Relaxed structures from a DFT study of an O vacancy near the interface of Al2O3 on In-terminated InP(001)

They can include metastable forms and reference structures, such as a clean host or a free molecule. Learned potentials proposed many of the starting structures, and made any amorphous part.

A reaction's end (Al58H3In56O97P48, charge +1), relaxed in r2SCAN:
262
Lattice="11.8136 0 0 0 11.8136 0 0.3338 0.4991 31.6408" pbc="T T T"
In 6.462 5.722 0.009
In 0.505 0.138 0.083
O 7.908 10.864 0.112
In 8.991 3.066 0.165
In 2.759 3.324 0.23
In 11.506 6.308 0.172
In 6.074 0.045 0.432
In 8.933 9.241 0.922
In 2.937 9.094 1.013
P 4.523 4.766 1.542
P 7.414 1.788 1.703
P 10.294 4.659 1.701
P 1.547 1.726 1.821
P 1.358 7.414 1.847
P 7.318 7.498 1.764
P 10.652 10.793 1.867
P 4.555 10.649 2.039
In 5.897 3.289 3.14
In 8.97 0.321 3.203
In 11.827 3.207 3.189
In 3.071 6.08 3.216
In 8.85 6.105 3.253
In 0.053 9.119 3.316
In 2.979 0.343 3.385
In 5.979 8.999 3.368
P 4.547 1.791 4.739
P 10.372 1.786 4.749
P 1.554 4.629 4.683
P 7.384 4.651 4.736
P 10.366 7.593 4.71
P 7.51 10.58 4.677
P 4.426 7.59 4.781
P 1.558 10.57 4.79
In 6.009 0.237 6.16
In 11.847 0.26 6.188
In 3.013 3.197 6.212
In 8.887 3.217 6.224
In 0.084 6.137 6.153
In 5.951 6.136 6.227
In 8.934 9.1 6.195
In 3.01 9.107 6.268
P 1.534 1.714 7.674
P 7.443 1.707 7.693
P 4.478 4.664 7.701
P 10.409 4.688 7.66
P 1.516 7.611 7.69
P 7.441 7.637 7.672
P 4.522 10.599 7.674
P 10.393 10.58 7.677
In 3.018 0.241 9.141
In 11.87 3.198 9.137
In 8.945 6.172 9.129
In 8.926 0.237 9.161
In 5.965 3.189 9.157
In 3.004 6.141 9.153
In 5.972 9.111 9.153
In 11.854 9.098 9.151
P 4.482 1.719 10.633
P 10.414 1.717 10.63
P 1.515 4.686 10.633
P 7.474 4.683 10.597
P 4.502 7.603 10.616
P 1.52 10.585 10.615
P 7.448 10.575 10.64
P 10.402 7.621 10.656
In 2.973 9.057 12.034
In 11.873 0.237 12.122
In 5.989 0.267 12.094
In 2.994 3.205 12.075
In 8.953 3.226 12.075
In 11.877 6.146 12.142
In 6.022 6.157 12.084
In 8.911 9.093 12.113
P 7.48 1.772 13.55
P 4.539 4.646 13.523
P 4.463 10.534 13.46
P 1.51 1.775 13.593
P 10.397 4.671 13.632
P 7.481 7.596 13.625
P 1.524 7.658 13.621
P 10.367 10.579 13.592
In 3.09 6.145 14.938
In 3.023 12.024 14.898
In 8.909 0.284 15.043
In 5.977 3.189 15.049
In 5.989 9.176 14.957
In 11.791 3.162 15.138
In 11.72 9.027 15.107
In 8.997 6.166 15.168
P 4.732 1.385 16.394
P 1.767 4.549 16.442
P 1.39 10.741 16.41
P 4.597 7.587 16.458
P 7.308 10.738 16.469
P 7.46 4.593 16.612
P 10.368 1.664 16.662
P 10.561 7.447 16.744
In 2.94 9.112 17.455
In 8.861 9.081 17.503
In 3.122 2.744 17.623
In 6.354 6.427 17.933
In 0.264 0.469 18.174
In 8.816 3.014 18.177
In 6.08 0.307 18.429
In 1.41 5.868 18.485
O 1.474 7.906 18.467
O 7.311 8.101 18.592
O 1.49 2.046 18.783
O 7.764 1.395 19.149
O 4.355 3.349 19.177
H 9.561 4.024 19.359
O 2.724 10.026 19.406
O 8.643 10.208 19.355
O 4.28 0.677 19.718
O 3.235 6.02 19.724
Al 1.297 9.014 19.813
O 5.65 10.264 19.813
O 5.954 5.878 19.948
Al 7.147 9.29 19.898
O 0.715 4.616 20.03
Al 4.521 4.842 20.028
O 11.385 9.252 20.118
O 11.54 11.737 20.116
Al 1.109 2.889 20.268
Al 10.063 10.671 20.344
Al 4.005 10.85 20.342
Al 4.347 2.208 20.74
Al 7.916 1.412 20.955
O 11.381 2.467 21.008
O 6.196 2.174 21.122
Al 3.01 6.955 21.22
O 11.893 7.007 21.165
H 0.971 7.494 21.247
O 9.505 0.472 21.334
O 2.573 2.905 21.265
O 7.124 8.247 21.381
Al 6.161 6.73 21.53
O 4.707 4.026 21.598
Al 0.465 5.359 21.599
O 8.467 3.051 21.709
Al 10.864 8.449 21.688
O 9.49 9.646 21.698
Al 11.334 0.799 21.828
O 3.158 10.587 21.982
Al 10.187 3.228 22.14
Al 6.647 3.665 22.138
O 4.504 6.955 22.122
O 7.263 11.937 22.122
O 2.153 5.656 22.202
O 4.237 1.089 22.32
O 10.809 4.87 22.428
O 6.856 5.444 22.547
O 1.21 0.872 22.557
Al 3.063 4.051 22.621
Al 2.125 9.257 22.647
O 9.753 7.424 22.667
Al 8.353 8.605 22.726
Al 5.91 1.037 22.817
O 0.324 9.123 22.761
Al 8.908 11.495 23.011
Al 2.815 12.087 23.033
O 10.802 11.473 23.241
O 10.935 2.269 23.432
O 6.423 2.656 23.575
O 1.52 3.74 23.731
Al 10.147 6.041 23.676
O 2.823 8.084 23.787
O 4.114 4.715 23.908
O 8.456 9.998 23.91
Al 0.994 2.028 23.961
Al 3.737 6.522 24.024
O 8.757 1.117 24.138
O 7.523 7.711 24.051
Al 11.774 10.308 24.068
Al 7.121 6.022 24.266
O 1.816 10.378 24.258
O 2.751 1.265 24.534
O 8.84 5.202 24.457
O 6.09 0.409 24.578
O 11.656 6.359 24.577
Al 7.256 1.725 24.807
Al 1.103 5.093 24.896
O 5.253 6.839 24.86
Al 10.223 1.621 25.097
Al 2.376 8.979 25.272
Al 8.11 8.957 25.329
O 12.017 1.383 25.403
Al 4.989 4.5 25.421
O 6.713 4.747 25.43
O 2.545 5.94 25.391
O 10.957 9.582 25.435
O 6.306 9.559 25.602
O 9.406 7.592 25.751
Al 8.448 4.124 25.904
Al 11.319 7.778 25.885
O 10.156 3.314 25.957
Al 3.64 1.377 26.078
Al 5.371 8.151 26.069
Al 6.027 11.233 26.061
O 7.762 2.492 26.248
O 4.575 2.925 26.153
O 1.204 8.316 26.375
O 3.695 8.728 26.375
O 9.674 0.458 26.48
O 0.992 4.251 26.458
O 4.506 11.785 26.735
O 8.543 9.717 26.923
Al 10.214 10.524 26.918
Al 0.704 0.969 27.009
O 4.454 5.298 27.015
Al 2.578 5.061 27.167
O 11.064 6.528 27.191
Al 9.295 6.641 27.241
O 6.538 7.431 27.241
O 2.344 1.429 27.315
Al 11.347 3.583 27.252
O 12.025 11.166 27.252
O 8.62 5.039 27.442
O 6.884 12.082 27.401
Al 8.377 1.278 27.595
Al 2.563 8.069 27.767
Al 4.781 3.618 27.921
O 11.483 1.986 28.041
O 1.886 6.411 28.107
Al 5.531 6.308 28.273
Al 7.624 8.848 28.279
O 3.038 3.773 28.384
O 10.777 9.422 28.428
O 4.126 7.52 28.545
Al 5.352 12.134 28.547
O 4.853 2.043 28.637
O 6.135 4.607 28.643
Al 12.046 6.126 28.568
O 6.046 9.67 28.618
O 8.819 7.468 28.665
O 8.548 2.668 28.757
O 11.635 4.423 28.824
Al 0.378 10.36 28.79
Al 7.868 4.247 28.919
O 1.968 9.505 28.859
Al 3.033 1.896 28.956
O 9.191 12.106 29.021
O 3.652 11.921 29.337
Al 10.627 1.222 29.431
Al 5.142 8.539 29.577
Al 9.987 8.395 29.692
O 11.441 7.109 29.811
O 8.441 9.532 29.782
O 6.11 7.085 29.921
O 11.766 11.71 29.906
Al 2.992 10.482 29.982
Al 8.033 11.205 30.007
O 6.428 12.008 30.021
O 1.706 2.142 30.147
Al 0.547 3.493 30.186
O 8.117 4.837 30.614
O 10.889 2.486 30.73
O 4.143 9.354 30.72
H 4.262 3.006 30.859
O 1.271 4.749 31.187
O 10.374 8.459 31.437
O 2.088 10.826 31.438

A reaction's end (Al58H3In56O97P48, charge +1), relaxed in HSE06:
262
Lattice="11.8136 0 0 0 11.8136 0 0.3338 0.4991 31.6408" pbc="T T T"
In 6.44 5.708 0.022
In 0.505 0.134 0.075
O 7.895 10.838 0.101
In 8.985 3.068 0.167
In 2.747 3.325 0.242
In 11.492 6.319 0.175
In 6.084 0.025 0.438
In 8.924 9.229 0.91
In 2.932 9.094 0.992
P 4.526 4.738 1.572
P 7.424 1.767 1.712
P 10.298 4.652 1.704
P 1.545 1.708 1.822
P 1.364 7.414 1.85
P 7.327 7.477 1.777
P 10.646 10.769 1.871
P 4.558 10.627 2.042
In 8.973 0.298 3.215
In 11.826 3.19 3.19
In 5.906 3.257 3.156
In 3.067 6.068 3.223
In 8.853 6.084 3.265
In 0.05 9.102 3.325
In 2.98 0.321 3.384
In 5.98 8.977 3.371
P 4.543 1.763 4.75
P 1.551 4.61 4.688
P 7.39 4.626 4.748
P 10.369 7.569 4.724
P 7.507 10.556 4.689
P 10.378 1.763 4.755
P 4.43 7.569 4.789
P 1.56 10.55 4.798
In 6.004 0.207 6.17
In 11.849 0.235 6.197
In 3.008 3.174 6.216
In 8.889 3.186 6.232
In 0.079 6.105 6.165
In 5.949 6.108 6.234
In 8.93 9.072 6.202
In 3.009 9.08 6.272
P 1.534 1.689 7.687
P 7.444 1.674 7.701
P 4.475 4.636 7.709
P 10.408 4.653 7.678
P 1.521 7.576 7.697
P 7.439 7.606 7.683
P 10.395 10.549 7.684
P 4.522 10.565 7.689
In 3.015 0.21 9.148
In 8.935 6.133 9.14
In 8.921 0.196 9.166
In 5.959 3.154 9.158
In 11.866 3.161 9.156
In 3.002 6.108 9.167
In 5.972 9.074 9.168
In 11.855 9.059 9.151
P 4.485 1.682 10.641
P 10.41 1.665 10.643
P 7.459 4.645 10.609
P 4.5 7.569 10.636
P 1.522 10.537 10.615
P 1.514 4.649 10.651
P 10.398 7.585 10.658
P 7.452 10.534 10.66
In 5.983 0.225 12.105
In 2.99 3.156 12.085
In 8.931 3.169 12.071
In 6.005 6.111 12.104
In 11.866 6.114 12.147
In 2.98 9.034 12.053
In 8.913 9.041 12.129
In 11.866 11.98 12.123
P 4.514 4.607 13.547
P 4.472 10.499 13.491
P 1.523 1.681 13.576
P 7.469 1.724 13.569
P 10.392 4.606 13.612
P 1.521 7.623 13.628
P 7.473 7.555 13.645
P 10.369 10.511 13.628
In 3.027 11.972 14.943
In 3.068 6.113 14.967
In 5.98 9.131 14.997
In 5.95 3.138 15.056
In 11.812 3.082 15.081
In 8.927 6.028 15.129
In 11.798 9.027 15.143
In 8.906 12.048 15.057
P 4.662 1.411 16.447
P 1.664 4.537 16.398
P 4.578 7.556 16.481
P 1.442 10.696 16.499
P 7.303 10.706 16.493
P 10.383 1.613 16.639
P 7.41 4.555 16.627
P 10.466 7.395 16.698
In 3.062 2.84 17.649
In 2.902 8.986 17.595
In 8.828 9.069 17.61
In 6.316 6.404 17.968
In 8.801 2.955 18.13
In 0.495 5.94 18.088
In 0.278 0.466 18.212
O 1.37 7.774 18.36
In 6.011 0.308 18.46
O 7.265 8.086 18.621
O 1.433 2.11 18.77
O 7.721 1.396 19.138
O 4.363 3.343 19.174
H 9.604 4.013 19.238
O 8.518 10.243 19.4
O 2.536 9.798 19.556
O 3.355 6.083 19.743
O 4.197 0.635 19.751
Al 0.988 8.698 19.774
O 5.517 10.208 19.785
O 0.607 4.749 19.866
Al 7.046 9.291 19.912
O 11.162 9.318 19.916
Al 4.532 4.848 20.023
O 6.026 5.825 19.98
O 11.493 11.778 20.127
Al 1.054 3.035 20.214
Al 9.984 10.737 20.33
Al 3.864 10.786 20.325
Al 4.314 2.236 20.734
O 0.281 7.299 20.855
Al 7.906 1.46 20.951
O 11.364 2.531 20.975
O 6.189 2.207 21.102
O 2.518 3.004 21.215
Al 3.09 6.835 21.249
O 9.478 0.522 21.322
H 2.42 8.333 21.292
Al 0.45 5.648 21.374
O 7.12 8.263 21.393
Al 6.174 6.729 21.546
O 4.688 4.038 21.604
Al 10.898 8.51 21.584
O 8.48 3.114 21.671
O 9.509 9.713 21.715
Al 11.32 0.86 21.796
O 3.153 10.659 22.027
Al 10.215 3.34 22.099
Al 6.644 3.697 22.116
O 7.25 11.979 22.114
O 2.087 5.683 22.167
O 4.538 6.966 22.196
O 4.226 1.208 22.323
O 10.875 5.01 22.302
O 1.196 0.94 22.548
Al 3.023 4.097 22.614
O 6.877 5.457 22.555
O 9.835 7.478 22.608
O 0.373 9.265 22.595
Al 8.394 8.64 22.709
Al 2.157 9.352 22.741
Al 5.904 1.088 22.803
Al 2.816 0.387 22.993
Al 8.905 11.53 22.998
O 10.797 11.548 23.238
O 10.926 2.379 23.419
O 6.439 2.688 23.555
Al 10.194 6.086 23.631
O 1.562 3.763 23.771
O 2.825 8.118 23.817
Al 0.968 2.085 23.949
O 4.105 4.77 23.901
O 8.456 10.029 23.903
O 7.578 7.727 24.027
Al 11.754 10.334 24.011
O 8.762 1.15 24.122
Al 3.779 6.577 24.055
Al 7.173 6.042 24.254
O 1.763 10.355 24.306
O 8.893 5.23 24.424
O 2.745 1.266 24.538
O 6.091 0.449 24.568
O 11.671 6.403 24.575
Al 7.264 1.757 24.786
Al 1.125 5.138 24.883
O 5.286 6.881 24.893
Al 10.217 1.665 25.082
Al 2.351 8.977 25.312
Al 8.121 8.982 25.319
O 12.005 1.433 25.387
Al 5.007 4.535 25.402
O 6.742 4.772 25.404
O 2.558 5.988 25.402
O 10.964 9.59 25.389
O 6.315 9.585 25.611
O 9.409 7.616 25.765
Al 8.473 4.152 25.893
Al 11.314 7.794 25.895
O 10.164 3.347 25.964
Al 3.646 1.404 26.069
O 4.583 2.957 26.135
Al 5.375 8.187 26.106
Al 6.037 11.27 26.052
O 7.781 2.518 26.224
O 1.19 8.327 26.419
O 3.688 8.753 26.396
O 9.68 0.485 26.467
O 0.994 4.304 26.451
O 4.524 11.824 26.733
O 8.558 9.743 26.91
Al 10.226 10.547 26.891
Al 0.702 0.996 26.983
O 4.468 5.321 27.006
Al 11.365 3.613 27.245
Al 2.585 5.093 27.156
O 11.062 6.539 27.196
Al 9.298 6.66 27.246
O 12.021 11.194 27.232
O 2.344 1.446 27.3
O 6.547 7.461 27.265
O 8.613 5.065 27.436
O 6.892 12.112 27.398
Al 8.388 1.307 27.581
Al 2.567 8.086 27.788
Al 4.778 3.646 27.901
O 11.494 2.011 28.029
O 1.9 6.428 28.124
Al 5.538 6.326 28.279
Al 7.646 8.871 28.272
O 3.038 3.794 28.359
O 10.795 9.439 28.409
O 4.139 7.541 28.546
Al 5.361 12.179 28.541
O 4.848 2.078 28.629
O 6.133 4.627 28.638
Al 12.056 6.142 28.565
O 6.075 9.68 28.64
O 8.543 2.692 28.737
O 8.829 7.488 28.669
O 11.65 4.44 28.824
Al 0.386 10.387 28.767
Al 3.029 1.924 28.939
Al 7.862 4.263 28.913
O 1.975 9.538 28.857
O 9.195 12.141 29.02
O 3.665 11.948 29.326
Al 10.64 1.243 29.415
Al 5.158 8.551 29.581
Al 10.005 8.418 29.678
O 11.462 7.125 29.815
O 8.473 9.562 29.759
O 6.092 7.083 29.948
O 11.773 11.727 29.895
Al 3.007 10.51 29.971
Al 8.034 11.225 29.988
O 6.434 12.041 30.022
O 1.704 2.151 30.134
Al 0.549 3.502 30.184
O 8.096 4.825 30.627
O 10.88 2.505 30.72
O 4.145 9.37 30.71
H 4.24 3.053 30.838
O 1.268 4.738 31.206
O 10.368 8.459 31.429
O 2.107 10.847 31.431

A reaction's end (Al58H3In56O97P48, charge +1), relaxed in HSE06:
262
Lattice="11.8136 0 0 0 11.8136 0 0.3338 0.4991 31.6408" pbc="T T T"
In 6.417 5.717 0.014
In 0.502 0.137 0.075
O 7.877 10.84 0.111
In 8.971 3.078 0.164
In 2.739 3.332 0.243
In 11.494 6.314 0.178
In 6.073 0.033 0.448
In 8.915 9.229 0.906
In 2.919 9.095 0.977
P 4.521 4.738 1.574
P 7.422 1.771 1.714
P 10.294 4.65 1.704
P 1.546 1.707 1.821
P 1.363 7.412 1.85
P 7.319 7.474 1.772
P 10.642 10.767 1.866
P 4.546 10.621 2.037
In 8.973 0.297 3.21
In 11.823 3.186 3.187
In 5.906 3.26 3.157
In 3.066 6.068 3.223
In 8.85 6.083 3.259
In 0.047 9.102 3.321
In 2.979 0.317 3.384
In 5.975 8.974 3.365
P 4.548 1.757 4.746
P 1.554 4.603 4.684
P 7.395 4.623 4.749
P 10.372 7.563 4.719
P 7.509 10.55 4.681
P 10.382 1.756 4.754
P 4.435 7.563 4.789
P 1.562 10.542 4.797
In 6.012 0.202 6.166
In 11.854 0.229 6.196
In 3.014 3.168 6.211
In 8.896 3.18 6.23
In 0.085 6.099 6.16
In 5.956 6.104 6.234
In 8.935 9.067 6.196
In 3.014 9.073 6.27
P 1.546 1.678 7.683
P 7.456 1.663 7.699
P 4.486 4.625 7.706
P 10.421 4.642 7.674
P 1.532 7.563 7.695
P 7.452 7.598 7.681
P 10.404 10.538 7.68
P 4.535 10.553 7.683
In 3.03 0.197 9.14
In 8.951 6.124 9.134
In 11.866 9.047 9.145
In 8.935 0.185 9.165
In 5.973 3.143 9.154
In 11.881 3.151 9.152
In 3.015 6.094 9.167
In 5.987 9.067 9.165
P 10.432 1.649 10.64
P 4.504 1.662 10.633
P 7.481 4.63 10.601
P 4.52 7.555 10.631
P 1.542 10.521 10.607
P 1.534 4.629 10.653
P 10.416 7.571 10.656
P 7.469 10.522 10.663
In 3 9.018 12.045
In 6.002 0.216 12.109
In 3.01 3.127 12.082
In 8.955 3.156 12.064
In 6.033 6.099 12.094
In 11.886 6.098 12.143
In 8.935 9.028 12.127
In 11.893 11.966 12.119
P 4.549 4.578 13.524
P 4.487 10.484 13.487
P 1.553 1.65 13.588
P 7.497 1.715 13.567
P 10.418 4.586 13.608
P 7.501 7.536 13.643
P 1.55 7.601 13.623
P 10.401 10.495 13.623
In 3.103 6.073 14.939
In 5.993 9.11 14.982
In 3.055 11.941 14.969
In 8.937 12.034 15.046
In 5.987 3.137 15.058
In 11.838 3.061 15.077
In 8.96 6.011 15.129
In 11.826 9.006 15.135
P 4.72 1.391 16.434
P 1.717 4.494 16.388
P 4.6 7.512 16.454
P 1.461 10.656 16.535
P 7.342 10.674 16.466
P 10.404 1.605 16.639
P 7.438 4.565 16.642
P 10.525 7.358 16.694
In 2.895 8.902 17.566
In 8.877 9.04 17.57
In 3.11 2.789 17.658
In 6.35 6.432 17.986
In 8.857 2.987 18.14
In 0.568 5.873 18.095
In 0.275 0.443 18.217
In 6.14 0.33 18.428
O 1.361 7.77 18.473
O 7.315 8.111 18.654
O 1.466 2.064 18.765
O 7.787 1.439 19.154
O 4.379 3.375 19.165
H 9.678 4.049 19.231
O 8.677 10.233 19.327
O 3.299 9.78 19.458
O 4.299 0.725 19.687
O 3.31 6.072 19.711
O 0.623 4.68 19.874
O 5.881 10.471 19.94
Al 4.508 4.876 20.024
O 6.004 5.847 19.977
Al 0.824 8.319 20.017
Al 7.227 9.326 19.962
H 2.932 9.144 20.118
O 11.183 9.262 20.068
O 11.537 11.747 20.143
Al 1.081 2.972 20.214
Al 10.045 10.709 20.367
Al 4.224 10.964 20.466
Al 4.351 2.257 20.719
O 11.745 7.078 20.916
Al 7.923 1.455 20.969
O 11.381 2.506 20.985
O 6.201 2.204 21.123
O 2.543 2.961 21.219
Al 2.982 6.915 21.177
O 9.498 0.504 21.326
Al 0.392 5.502 21.423
O 7.086 8.257 21.42
Al 6.125 6.736 21.543
O 4.689 4.029 21.593
O 8.478 3.099 21.691
Al 10.752 8.443 21.682
O 9.391 9.682 21.715
Al 11.336 0.838 21.817
O 3.173 10.598 21.962
Al 10.204 3.275 22.12
Al 6.634 3.699 22.131
O 2.051 5.671 22.131
O 4.464 6.961 22.137
O 7.275 11.995 22.151
O 4.248 1.052 22.271
O 10.825 4.928 22.379
O 1.211 0.902 22.55
Al 3.007 4.102 22.59
O 6.837 5.469 22.567
Al 2.084 9.267 22.562
O 9.7 7.445 22.7
O 0.276 9.125 22.679
Al 5.91 1.081 22.821
Al 8.298 8.633 22.773
Al 8.902 11.516 23.014
Al 2.802 12.088 23.02
O 10.795 11.489 23.211
O 10.937 2.305 23.413
O 6.427 2.686 23.568
O 1.541 3.75 23.749
Al 10.148 6.048 23.665
O 2.772 8.096 23.721
Al 0.998 2.053 23.948
O 4.081 4.763 23.873
O 8.434 10.029 23.942
Al 3.737 6.569 23.99
Al 11.749 10.299 24.013
O 8.772 1.143 24.141
O 7.492 7.742 24.098
O 1.777 10.376 24.187
Al 7.123 6.043 24.276
O 2.763 1.256 24.521
O 8.836 5.226 24.457
O 6.09 0.451 24.586
O 11.636 6.382 24.578
Al 7.27 1.754 24.794
Al 1.103 5.126 24.868
O 5.229 6.862 24.871
Al 10.223 1.666 25.099
Al 2.345 8.982 25.207
O 12.014 1.432 25.394
Al 4.96 4.565 25.396
O 6.696 4.774 25.428
O 2.538 5.982 25.37
Al 8.098 8.986 25.362
O 10.953 9.605 25.41
O 6.297 9.6 25.636
O 9.394 7.627 25.772
Al 8.44 4.155 25.91
Al 11.301 7.799 25.879
O 10.152 3.353 25.96
Al 3.637 1.417 26.069
O 4.543 2.982 26.132
Al 5.357 8.182 26.075
Al 6.025 11.28 26.072
O 7.767 2.519 26.236
O 1.192 8.345 26.343
O 3.67 8.774 26.312
O 0.981 4.307 26.444
O 9.677 0.495 26.486
O 4.515 11.845 26.747
O 8.553 9.755 26.936
Al 10.222 10.555 26.902
Al 0.694 1.008 26.997
O 4.437 5.342 27.006
Al 2.563 5.107 27.145
Al 11.352 3.626 27.245
O 11.055 6.563 27.198
O 6.541 7.465 27.239
O 12.012 11.206 27.24
O 2.336 1.459 27.303
Al 9.288 6.67 27.251
O 8.607 5.073 27.445
O 6.883 12.122 27.416
Al 8.378 1.314 27.595
Al 2.557 8.121 27.718
Al 4.757 3.667 27.894
O 11.482 2.026 28.035
O 1.888 6.463 28.091
Al 5.523 6.341 28.255
Al 7.648 8.882 28.291
O 3.016 3.814 28.36
O 10.794 9.445 28.42
O 4.135 7.588 28.479
O 4.835 2.102 28.63
O 6.119 4.642 28.621
Al 12.055 6.162 28.56
Al 5.352 12.208 28.553
O 8.529 2.705 28.744
O 8.821 7.494 28.681
O 6.089 9.689 28.664
O 11.649 4.459 28.819
O 1.973 9.557 28.822
Al 0.381 10.399 28.772
Al 3.018 1.944 28.941
Al 7.842 4.273 28.916
O 9.182 12.154 29.036
O 3.658 11.967 29.335
Al 10.628 1.256 29.421
Al 5.14 8.559 29.563
Al 10.007 8.421 29.689
O 11.463 7.133 29.82
O 8.48 9.569 29.778
O 6.048 7.079 29.936
O 11.764 11.742 29.897
Al 2.997 10.518 29.954
Al 8.018 11.23 29.997
O 6.423 12.06 30.032
O 1.693 2.165 30.136
Al 0.539 3.516 30.182
O 8.075 4.835 30.628
O 10.869 2.523 30.719
O 4.125 9.37 30.694
H 4.228 3.071 30.827
O 1.262 4.751 31.207
O 10.367 8.453 31.44
O 2.088 10.841 31.413
